First-principles data

amorphous multicomponent oxide with In, Ga and Zn cations in a mole ratio of 2:1:2, In atom (neighbours O at 2.09, 2.14, 2.17, 2.18, 2.29 and 2.29 Å; nearest metal Ga at 3.10 Å; 4.94 Å from the defect) at an O vacancy (charge +1; the missing O was bonded to 1 In, 1 Ga and 1 Zn; nearest metals Ga at 1.9 Å, Zn at 2.1 Å, Zn at 2.6 Å, In at 3.0 Å and Ga at 3.7 Å) / r²SCAN (remark: not checked against measurements; a learned potential made the glass; this method's Ga and In couplings were 30 to 70% too small in two measured radicals; the isotropic part lacks core polarization; this form is never the stable one in HSE06) / isotropic ¹¹⁵In hyperfine coupling 75.2 MHz / principal ¹¹⁵In hyperfine value (smallest in size) 71.9 MHz / principal ¹¹⁵In hyperfine value (middle in size) 72.2 MHz / principal ¹¹⁵In hyperfine value (largest in size) 81.5 MHz
homogeneous gas reaction in which Rh(CH2CHCH2)3 and AlI3 swap ligands to yield Rh(CH2CHCH2)2I and Al(CH2CHCH2)I2 / ωB97M-V//ωB97X-D3(BJ) (remark: not checked against measurements) / reaction enthalpy at 298 K 39.6 kJ/mol / Gibbs energy of reaction at 100 °C and 1 bar 26.0 kJ/mol / Gibbs energy of reaction at 200 °C and 1 bar 23.0 kJ/mol / Gibbs energy of reaction at 300 °C and 1 bar 20.1 kJ/mol / Gibbs energy of reaction at 400 °C and 1 bar 17.3 kJ/mol
parallel bilayer of ZrSe2 on GaSe in AbbA AbC stacking, sites lettered from the bottom, anions in capitals, strained to a common lattice / LDA (remark: not checked against measurements) / energy relative to AbbA BcA stacking 73.52 meV per unit cell / interlayer spacing between the facing atomic planes 3.596 Å / electrostatic potential step (vacuum above minus below) -252.6 mV
CH3C(CH)CH adsorbate on Mo(110) / RPBE//rev-vdW-DF2 (remark: the same calculation in rev-vdW-DF2 missed its lab check) / formation energy (against CH4(g) and H2(g)) 3.53 eV
pseudomorphic Nb film on Ag(100) / GGA-PBEsol (remark: the same calculation in r2SCAN+rVV10 missed its lab check on wetting) / energy per atom to add monolayer 1 from the unstrained bulk metal (negative if it wets) 1.32 eV / energy per atom to add monolayer 2 from the unstrained bulk metal -0.27 eV / energy per atom to add monolayer 3 from the unstrained bulk metal 0.29 eV / change in surface energy from the first monolayer, against the bulk metal 2.58 J/m² / energy per atom to bury the first monolayer under the substrate's top layer -0.73 eV
an O vacancy near the interface of amorphous Al2O3 on amorphous InGaZn4O7, 0.1 Å into the amorphous Al2O3 from interface 1 / r²SCAN (remark: one site in one model; one charge is only metastable; a nearby site is lower; a lower state of another sort isn't counted; a lower structure may be missing; the same calculation in HSE06 missed its lab check) / transition level above valence band of amorphous InGaZn4O7 (+2/+1) 2.27 eV / transition level above valence band of amorphous InGaZn4O7 (+2/0) 1.81 eV
free-standing (001) slab of monoclinic (P21/c) HfO2 with 6 cation layers, with 1 HF taken up on each face per 26 Å² cell / LDA on r2SCAN+rVV10 geometries (remark: not checked against measurements; sensitive to the arrangement of H) / magnitude of the difference between its faces' vacuum levels 0.00 eV
S vacancy in freestanding monolayer 1T-SnS2 / r2SCAN+rVV10 (remark: such values missed their lab check) / transition level above valence band (0/-1) 2.19 eV / transition level below conduction band (0/-1) -0.24 eV / transition level relative to the vacuum level (0/-1) -4.92 eV / transition level above valence band (-1/-2) 2.67 eV / transition level below conduction band (-1/-2) -0.72 eV / transition level relative to the vacuum level (-1/-2) -4.44 eV
pair of neutral Zn and Cd atoms in vacuum, lowest electronic state found, relative to the separate atoms / scalar-relativistic PBE0 (remark: not checked against measurements) / interaction energy (2.4 Å apart) 0.576 eV / interaction energy (2.6 Å apart) 0.234 eV / interaction energy (2.8 Å apart) 0.069 eV / interaction energy (3 Å apart) -0.007 eV
YNi2Ge2 (I4/mmm), r2SCAN structure / PBEsol + Boltzmann transport with a constant mean free path (remark: not checked against measurements) / transverse orbital magnetoresistance Δρ/ρ (averaged over three axes, with field times mean free path at 100 T nm) 0.92 % / transverse orbital magnetoresistance Δρ/ρ (averaged over three axes, with field times mean free path at 1000 T nm) 21 % / longitudinal orbital magnetoresistance Δρ/ρ (averaged over three axes, with field times mean free path at 100 T nm) 0.45 % / longitudinal orbital magnetoresistance Δρ/ρ (averaged over three axes, with field times mean free path at 1000 T nm) 9.5 %
LuSi (Cmcm, no. 63), V_LuV_Si / RPBE + transition-state theory with r2SCAN vibrations (remark: the same calculation in r2SCAN missed its lab check on diffusion in compounds; a lower path may exist) / log10 of the defect's own diffusion coefficient in cm²/s at 300 °C (along a) -15.6
interstitial In in amorphous SiOCN containing 11% H, charge 0, mean over cells' lowest sites / r²SCAN (remark: the glass is a bond-switching model) / Bader charge of In 0.40 e / net spin moment 1 μB